| compound | space group | case | method | strain energy [meV atom⁻¹] | average in-plane stress (tensile positive) [GPa] |
|---|---|---|---|---|---|
| Sn3Pb2Si3 | P3m1 | +1% biaxial strain in the (10-10) plane, other dimensions held | r²SCAN | 2.298 | 1.176 |
| Ba3Sb2O8 | No. 166 | -2.4% biaxial strain in the (0001) plane | r²SCAN+rVV10 | 7.355 | -2.971 |